Task: estimate the r2SCAN+rVV10 result for AgBiCdSe₃ (silver bismuth cadmium selenide) [Imm2, orthorhombic].
Answer: density 7.71 g/cm³, energy above competing phases 38 meV/atom and cohesive energy 2.95 eV/atom

Task: estimate the r2SCAN+rVV10 result for BaPtSb (barium platinum antimonide) [P6₃/mmc, hexagonal].
Answer: net moment 0.00 μB per atom

Task: estimate the LAK result for CaMg₂SbN [P4/mmm, tetragonal].
Answer: volume 18.8 Å³ per atom

Task: estimate the r2SCAN result for Cs2Cd2SnSb [P4mm].
Answer: phonon-limited resistivity at 300 K along the best direction 38.50 μΩ cm, ratio of the highest to the lowest resistivity by direction 40.15, phonon-limited resistivity at 77 K by Ziman's formula in r2SCAN 13.14 μΩ cm, rise of the phonon-limited resistivity with temperature at 300 K in r2SCAN 0.34 % per K, Drude lifetime of the electrons at 300 K in r2SCAN 11.5 fs and plasma energy in r2SCAN 2.73 eV